compound & symmetry & theory & result \\
\hline
orthorhombic Sn₂HgZnCu₄Se₄Te₄ & No. 38 & r²SCAN & enthalpy of formation -0.30 eV per atom \\
monoclinic SnTi₂In₃O₆ & No. 12 & MACE-MPA-0 (machine-learned potential) & mean atomic volume 15.6 Å^3/atom \\